GGA-PBEsol predicts that the neutral P self-interstitial in ordered Al$_{0.25}$In$_{0.75}$P (P$\bar{4}$3m, no. 215) (32-atom simulation cell, with respect to the elemental phases) has an E$_f$ of 2.84 eV.

r²SCAN predicts that Al$_4$C$_2$Si (R$\bar{3}$m, no. 166) has a near-Fermi-level density of states (DOS, window half-width ≈ 0.2 eV) of 0.215 states/eV per atom.

LDA gives the (100) ThRu$_2$Ge$_2$ surface (I4/mmm, no. 139) (8.5 Å thin film) a near-Fermi-level density of states (DOS, window half-width ≈ 0.2 eV) of 0.711 states/eV per atom.

r²SCAN+D3(BJ) gives a free-standing 2D crystal of trigonal SbI$_3$ (thickness of 2 layers) an electron affinity χ of 3.87 eV.